* V_O near the SiO2/4H-SiC interface, polar (0001) and (000-1) faces, 5.2 Å into the amorphous SiO2 from interface 1, the Si face, (0001), of 4H-SiC against SiO2, total charge +1, reaction: Si-H-Si → Si-Si + H on a nearby anion: HISS + transition-state theory with a kT/h prefactor (remark: one path at one site in one model; the products have a lower arrangement; not checked against measurements) log10 of the reverse-reaction rate per second with zero-point vibrational energy correction, 125 °C -4.6, log10 of the reverse-reaction rate per second with zero-point vibrational energy correction, 400 °C 2.8
* unsaturated Ge bond with Ge_2Si back-bonds near the SiO2/Si0.25Ge0.75(001) interface, Si0.25Ge0.75 being strain-free, 0.5 Å into the Si0.25Ge0.75 from interface 2, total charge +1, reaction: Ge-H → bare Ge + H in a nearby bond: HSE06 + transition-state theory with a kT/h prefactor (remark: one path at one site in one model; the products have a lower arrangement; this method missed its lab check) log10 of the reverse-reaction rate per second with zero-point vibrational energy correction, 125 °C 5.3, log10 of the reverse-reaction rate per second with zero-point vibrational energy correction, 400 °C 8.6
* O-vacancy defect near the interface of an amorphous HfO2 film on amorphous SiO2 (model #2), 1.0 Å into the amorphous HfO2 from interface 1, total charge 0, reaction: the O vacancy + H2 → 2 H on its cations: r2SCAN + transition-state theory with a kT/h prefactor (remark: one path at one site in one model; the H2 is bound to the site; not checked against measurements) log10 of the reverse-reaction rate per second with zero-point vibrational energy correction, 125 °C -3.8, log10 of the reverse-reaction rate per second with zero-point vibrational energy correction, 400 °C 3.3
* a regular Si-O bond near the interface of SiO2 on the polar faces of GaN, 1.3 Å into the amorphous SiO2 from interface 1, the Ga face, (0001), of GaN against SiO2, total charge 0, reaction: Si-O + NH3 → Si-NH2 + H-O: HISS + transition-state theory with a kT/h prefactor (remark: one path at one site in one model; not checked against measurements) log10 of the reverse-reaction rate per second with zero-point vibrational energy correction, 125 °C -27.9, log10 of the reverse-reaction rate per second with zero-point vibrational energy correction, 400 °C -11.0